{"formula": "SrCuMnGe2", "sg": "I-4m2", "xc": "r2SCAN meta-GGA", "volume [Å³/atom]": 19.4}